First-principles data

r²SCAN gives a Ga atom (bonded to 4 O; 3.66 Å from the defect) at an O vacancy (charge +2; the missing O was bonded to 1 In, 2 Ga and 1 Zn; nearest metals Ga at 2.1 Å, Ga at 2.2 Å, In at 2.5 Å, Zn at 2.8 Å and Ga at 3.7 Å) in amorphous InGaZnO4 of low density (5.53 g/cm³) (remark: such values missed their lab check; a learned potential made the glass; the sign means little, as η is near 1) a ⁷¹Ga quadrupolar coupling constant C_Q of -19.2 MHz and a η (EFG) of 0.98. LAK on r²SCAN geometries gives a Ga atom (bonded to 4 O and 1 H; to 5 O without the defect; 1.73 Å from the defect) at an O vacancy holding two H (charge 0; as two H on metals; the missing O was bonded to 3 Ga; nearest metals Ga at 1.6 Å, Ga at 2.0 Å, Ga at 2.1 Å, Ga at 3.5 Å and Ga at 3.5 Å) in amorphous gallium zinc oxide with an atomic Ga:Zn ratio of 5:1 (remark: such values missed their lab check; a learned potential made the glass) a ⁷¹Ga quadrupolar coupling constant C_Q of -10.6 MHz. LAK on r²SCAN geometries gives a Ga atom (bonded to 4 O; 3.11 Å from the defect) at interstitial H (charge +1; as a hydroxyl; nearest metals In at 2.7 Å, In at 2.8 Å, In at 2.9 Å, In at 2.9 Å and In at 3.0 Å) in a-InGaZnO (In:Ga:Zn = 2:3:1) (remark: such values missed their lab check; a learned potential made the glass; the sign means little, as η is near 1) a ⁷¹Ga quadrupolar coupling constant C_Q of -10.8 MHz. HSE06 on r²SCAN geometries gives a Ga atom (bonded to 5 O; 2.42 Å from the defect) at interstitial H (charge +1; as a hydroxyl; nearest metals Ga at 2.4 Å, Zn at 2.5 Å, Ga at 2.5 Å, Ga at 2.8 Å and In at 2.9 Å) in a-InGaZnO (In:Ga:Zn = 2:2:1) (remark: such values missed their lab check; a learned potential made the glass; includes a lasting rearrangement of the glass) a ⁷¹Ga quadrupolar coupling constant C_Q of 17.3 MHz. HSE06 on r²SCAN geometries gives a Ga atom (bonded to 4 O; 3.80 Å from the defect) at an O vacancy (charge 0; the missing O was bonded to 2 Ga; nearest metals Ga at 1.3 Å, Ga at 1.6 Å, Ga at 3.0 Å, Ga at 3.5 Å and Ga at 3.7 Å) in Ga2O3 with an amorphous structure (remark: such values missed their lab check; a learned potential made the glass; includes a lasting rearrangement of the glass; the sign means little, as η is near 1) a ⁷¹Ga quadrupolar coupling constant C_Q of -20.9 MHz. r²SCAN predicts that a Ga atom (bonded to 4 O; 2.93 Å from the defect) at interstitial H (charge -1; as H on metal; nearest metals In at 1.9 Å, Ga at 2.4 Å, In at 2.6 Å, Ga at 2.9 Å and In at 3.0 Å) in amorphous indium gallium oxide with an atomic In:Ga ratio of 2:1 (remark: such values missed their lab check; a learned potential made the glass; usually not the lowest form at this charge) has a ⁷¹Ga quadrupolar coupling constant C_Q of 14.1 MHz and a η (EFG) of 0.45. r²SCAN predicts that a Ga atom (bonded to 4 O; 3.81 Å from the defect) at an O vacancy (charge 0; the missing O was bonded to 4 Ga; nearest metals Ga at 1.3 Å, Ga at 1.6 Å, Ga at 2.3 Å, Ga at 2.3 Å and Ga at 3.4 Å) in amorphous indium gallium oxide with an atomic In:Ga ratio of 1:5 (remark: such values missed their lab check; a learned potential made the glass) has a ⁷¹Ga quadrupolar coupling constant C_Q of 22.4 MHz and a η (EFG) of 0.69. r²SCAN with semicore states gives a Ga atom (bonded to 5 O at 1.89 to 1.99 Å) in a-InGaZnO (In:Ga:Zn = 5:1:6) (quenched, defect-free, sample ID 3) (remark: such values missed their lab check; a learned potential made the glass; the sign means little, as η is near 1) a ⁷¹Ga quadrupolar coupling constant C_Q of -13.7 MHz.